First-principles data

Formula & System & Theory & Remark & A_iso(⁶⁹Ga) [MHz] & Axial hyperfine coupling constant b of ⁶⁹Ga (with A∥ = a + 2b) [MHz] \\
\hline
alpha-gallium mononitride & F in an interstitial position neighboring F in an interstitial position, charge -1, spin 1/2, about Cs symmetry, nucleus: Ga with 4 N at 1.96 to 1.97 Å, 1.96 Å from the atom with the most spin & HSE06 & the isotropic part lacks core polarization & -53.7 & 0.87 \\